DFT results

Q: What does DFT-r2SCAN give for RuZn$_{11}$Zr in C2/m?
A: The resistivity times mean free path along worst axis is 20.4 ×10⁻¹⁶ Ω m².

Task: estimate the DFT-r2SCAN result for ScZrAu2 in P4/mmm.
Answer: resistivity times mean free path along worst axis 12.8 ×10⁻¹⁶ Ω m²

Task: estimate the DFT-r2SCAN result for Ba$_2$Ga$_4$MgPt$_3$ in P$\bar{4}$m2.
Answer: resistivity times mean free path along worst axis 28.7 ×10⁻¹⁶ Ω m²

Task: estimate the DFT-r2SCAN result for Au$_2$Ba$_8$RhSb in P2/m.
Answer: resistivity times mean free path along worst axis 110 ×10⁻¹⁶ Ω m²

Task: estimate the DFT-r2SCAN result for PdPt$_5$Zn$_2$ in Pbam.
Answer: resistivity times mean free path along worst axis 8.53 ×10⁻¹⁶ Ω m²

Task: estimate the DFT-r2SCAN result for Y2Ir2In3 in C2/m.
Answer: resistivity times mean free path along worst axis 24.1 ×10⁻¹⁶ Ω m²

Task: estimate the DFT-r2SCAN result for Al$_4$Cu$_9$La in I4/mcm.
Answer: resistivity times mean free path along worst axis 19.2 ×10⁻¹⁶ Ω m²

Q: What does DFT-r2SCAN give for GeMn in P6$_3$/mmc?
A: The resistivity times mean free path along worst axis is 16.4 ×10⁻¹⁶ Ω m² and the spin polarisation of current is 61 %.

Q: What does DFT-r2SCAN give for PdSc$_3$ in Pnma?
A: The resistivity times mean free path along worst axis is 27.2 ×10⁻¹⁶ Ω m².

Q: What does DFT-r2SCAN give for NiRu2PtAl4 in R-3m?
A: The resistivity times mean free path along worst axis is 18.1 ×10⁻¹⁶ Ω m².

Q: What does DFT-r2SCAN give for CuMg$_{14}$Sn in P$\bar{6}$m2?
A: The resistivity times mean free path along worst axis is 15.3 ×10⁻¹⁶ Ω m².

Task: estimate the DFT-r2SCAN result for AuSr in Cmcm.
Answer: resistivity times mean free path along worst axis 22.7 ×10⁻¹⁶ Ω m²

Q: What does DFT-r2SCAN give for Hf4Zr2In3N3 in C2/c?
A: The resistivity times mean free path along worst axis is 20.4 ×10⁻¹⁶ Ω m².

Q: What does DFT-r2SCAN give for HfMnFe in Imma?
A: The resistivity times mean free path along worst axis is 15.7 ×10⁻¹⁶ Ω m² and the spin polarisation of current is 45 %.

Q: What does DFT-r2SCAN give for AgNi$_2$Ti$_2$ in P4/mbm?
A: The resistivity times mean free path along worst axis is 14.9 ×10⁻¹⁶ Ω m².

Q: What does DFT-r2SCAN give for B$_2$Fe$_4$Hf in P4$_2$/mnm?
A: The resistivity times mean free path along worst axis is 13.5 ×10⁻¹⁶ Ω m² and the spin polarisation of current is 43 %.

Task: estimate the DFT-r2SCAN result for AuPd$_4$W in Pmmm.
Answer: resistivity times mean free path along worst axis 18.8 ×10⁻¹⁶ Ω m²

Q: What does DFT-r2SCAN give for Hf$_2$InPt$_2$ in P4/mbm?
A: The resistivity times mean free path along worst axis is 32.2 ×10⁻¹⁶ Ω m².

Task: estimate the DFT-r2SCAN result for IrTi$_2$V$_2$ in I4/mmm.
Answer: resistivity times mean free path along worst axis 33.5 ×10⁻¹⁶ Ω m²

Q: What does DFT-r2SCAN give for Nb3Mo4 in I4/mmm?
A: The resistivity times mean free path along worst axis is 8.81 ×10⁻¹⁶ Ω m².

Q: What does DFT-r2SCAN give for CaSr$_3$ in C2/m?
A: The resistivity times mean free path along worst axis is 49.0 ×10⁻¹⁶ Ω m².

Task: estimate the DFT-r2SCAN result for CaGaGe in Pnma.
Answer: resistivity times mean free path along worst axis 55.7 ×10⁻¹⁶ Ω m²

Task: estimate the DFT-r2SCAN result for CoCuSn$_4$ in P4/mmm.
Answer: resistivity times mean free path along worst axis 21.2 ×10⁻¹⁶ Ω m²

Task: estimate the DFT-r2SCAN result for ScPd5Ga in P4/mmm.
Answer: resistivity times mean free path along worst axis 16.1 ×10⁻¹⁶ Ω m²